formula & symmetry & system & method & distance from the Co atom to its nearest neighbour, Se (charge 0) [Å] & displacement of the Co atom from the lattice site (charge 0) [Å] \\
\hline
cubic Zn$_7$MgSe$_8$ & F$\bar{4}$3m & cobalt-on-zinc substitution, ordered-alloy cell, site 4b, Se coordination number 4, mean interatomic distance to these Se atoms 2.47 Å & HSE06 & 2.46 & 0.01 \\